We ran PBEsol on r2SCAN+rVV10 geometries on an unsupported 8-cation-layer Hf0.5Zr0.5O2 (111) slab cleaved from the monoclinic P21/c phase (Hf and Zr on alternating planes, each surface covered with 4 H2O per 49 Å² cell) (remark: the same calculation in r2SCAN+rVV10 missed its lab check) and found that its surface energy σ (mean of both faces, relative to the crystal and free H2O at 0 K) is -0.24 J/m² and its ΔE_ads per H2O vs. the bare slab (exothermic if negative) is -1.204 eV. When a free-standing (001) film of 6 cation layers cut from polar orthorhombic (Pca21) ZrO2 (polar axis c, with 4 H2O taken up on each face and 1 × (H⁺ taken off on the positive face and H⁺ added on the negative face) per 27 Å² cell) is calculated with HSE06 on r2SCAN+rVV10 geometries (remark: not checked against measurements), the surface energy σ (mean of both faces, relative to the crystal and free H2O at 0 K) is -0.72 J/m², the total energy referenced to the bulk monoclinic (P21/c) crystal and isolated H2O molecules at T = 0 K is -138.6 meV per cation and the energy of the parent bulk crystal relative to the bulk monoclinic (P21/c) phase is 62.7 meV per cation. We ran one-shot HSE06 on r2SCAN+rVV10 orbitals and geometries on a free-standing (101) film of 7 cation layers cut from non-polar orthorhombic (Pbcn) HfO2 (indexed on a 4.9 × 5.7 × 5.2 Å cell, bare) (remark: not checked against measurements) and found that its surface energy σ (mean of both faces) is 1.65 J/m², its relative energy ΔE referenced to monoclinic P21/c bulk is 665.9 meV per cation and its energy of the parent bulk crystal relative to the bulk monoclinic (P21/c) phase is 65.4 meV per cation.